Calculated properties

The (021) surface of Be4GeSi (space group Cmmm) was studied in r2SCAN (remark: perhaps lowered by a distortion), where its surface energy σ equals 0.4 J m⁻². The (11-20) surface plane of trigonal GeSbTe (space group P3m1, #156) was studied in r2SCAN, where its surface energy σ equals 0.5 J m⁻². The (110) surface of Sc3Se4 (space group Pm-3m) was studied in r2SCAN, where its surface energy σ equals 0.6 J m⁻². The (101) surface of NaAlSi8(CN2)6N8 (space group P2) was studied in r2SCAN (remark: may be polar), where its surface energy σ equals 1.4 J m⁻². Within r2SCAN, the (110) surface of NaAuSn2Cl6 (space group Pa-3) is found to have a surface energy σ of 0.2 J m⁻². Within r2SCAN, the (111) surface plane of orthorhombic bismuth tin oxide (space group P2_12_12_1, #19) (remark: perhaps lowered by a distortion) is found to have a surface energy σ of 1.2 J m⁻². The (001) surface plane of monoclinic HgMo3Se6 (mercury molybdenum selenide) (space group C2/m, #12) was studied in r2SCAN+rVV10, where its surface energy σ equals 0.2 J m⁻². The (111) surface plane of orthorhombic BaLaGaO4 (barium lanthanum gallium oxide) (space group P2_12_12_1, #19) was studied in r2SCAN, where its surface energy σ equals 1.1 J m⁻². The (100) surface plane of tetragonal LiPd3H4 (lithium palladium hydride) (space group I4/mmm, #139) was studied in r2SCAN, where its surface energy σ equals 0.9 J m⁻². The (120) surface plane of orthorhombic BONH2 (space group P2_12_12_1, #19) was studied in r2SCAN+rVV10, where its surface energy σ equals 0.2 J m⁻². The (20-21) surface plane of hexagonal potassium fluoride (space group P6_3/mmc, #194) was studied in r2SCAN, where its surface energy σ equals 0.4 J m⁻². The (10-13) surface plane of trigonal intermetallic TiNb5 (space group P-3m1, #164) was studied in r2SCAN+rVV10, where its surface energy σ equals 2.5 J m⁻².